We ran evGW0 from r2SCAN on Rb2Mg2BrCl5 (space group P4/mmm) and found that its lowest direct quasiparticle bandgap at the evGW₀ level is 7.70 eV.
When trigonal Al6C6Ca2Sr (space group P-3m1, trigonal) is calculated with evGW0 from r2SCAN, the lowest direct quasiparticle bandgap at the evGW₀ level is 2.21 eV.
We ran evGW0 from r2SCAN on α-GaLiO2 (space group R-3m, rhombohedral) and found that its lowest direct quasiparticle bandgap at the evGW₀ level is 7.38 eV. Experiment gives GaLiO2 (Pna21) a band gap of 5.2 eV.
We ran evGW0 from r2SCAN on orthorhombic O5PTa (space group Cmcm, orthorhombic) and found that its lowest direct quasiparticle bandgap at the evGW₀ level is 5.87 eV.
When trigonal CaO3Sr2 (space group P-3m1, trigonal) is calculated with evGW0 from r2SCAN, the lowest direct quasiparticle bandgap at the evGW₀ level is 6.30 eV.
When trigonal Ag2In2Li3O10Sc3 (space group P-3m1, trigonal) is calculated with evGW0 from r2SCAN, the lowest direct quasiparticle bandgap at the evGW₀ level is 4.71 eV.
When tetragonal Ga2PSb (space group I-42d, tetragonal) is calculated with evGW0 from r2SCAN, the lowest direct quasiparticle bandgap at the evGW₀ level is 1.80 eV.
We ran evGW0 from r2SCAN on rhombohedral AsSbTe3 (space group R3m, rhombohedral) and found that its lowest direct quasiparticle bandgap at the evGW₀ level is 0.32 eV.
We ran evGW0 from r2SCAN on monoclinic S5SeW3 (space group Cc, monoclinic) and found that its lowest direct quasiparticle bandgap at the evGW₀ level is 1.78 eV.
We ran evGW0 from r2SCAN on T2-Al2C2Mg (space group P-3m1, trigonal) and found that its lowest direct quasiparticle bandgap at the evGW₀ level is 4.16 eV.
When triclinic Cs4Ni2STe5 (space group P1, triclinic) is calculated with evGW0 from r2SCAN, the lowest direct quasiparticle bandgap at the evGW₀ level is 1.38 eV.
When Ca4HfP2Se3 (space group R-3m) is calculated with evGW0 from r2SCAN, the lowest direct quasiparticle bandgap at the evGW₀ level is 1.90 eV.
When trigonal Ge3Si (space group P3m1, trigonal) is calculated with evGW0 from r2SCAN, the lowest direct quasiparticle bandgap at the evGW₀ level is 0.84 eV.
When MgS2 (space group Pa-3) is calculated with evGW0 from r2SCAN, the lowest direct quasiparticle bandgap at the evGW₀ level is 4.86 eV.
We ran evGW0 from r2SCAN on trigonal AlC2NSi2 (space group P3m1, trigonal) and found that its lowest direct quasiparticle bandgap at the evGW₀ level is 5.02 eV.
When tetragonal GeLi2MgSe4 (space group I-4, tetragonal) is calculated with evGW0 from r2SCAN, the lowest direct quasiparticle bandgap at the evGW₀ level is 4.11 eV.